DFT results

Zr$_4$Co$_4$BiSb$_3$ (P$\bar{4}$3m); DFT (LDA) (remark: doubtful: it includes the strain energy of another functional's geometry); formation energy referenced to the F$\bar{4}$3m phases of ZrCoBi and ZrCoSb 2.357 meV/atom
Zr$_2$Co$_2$BiSb (P$\bar{4}$m2); DFT (LDA) (remark: doubtful: it includes the strain energy of another functional's geometry); formation energy referenced to the F$\bar{4}$3m phases of ZrCoBi and ZrCoSb 3.107 meV/atom